| formula | system | theory | remark | electron affinity [eV] | expt. |
|---|---|---|---|---|---|
| SiP (silicon phosphide) | As at the P position (site 2 of 3) in a sheet, 1 in 18 | PBE | doubtful | 4.0 | - |
| rhombohedral germanium telluride(11-20) surface | 4.2 Å film | revPBE+SOC | - | 3.9 | GeTe (R3m): electron affinity = 4.2 eV (2e+20 carriers per cm³, from Al-Al2O3-GeTe junction, tunnelling) |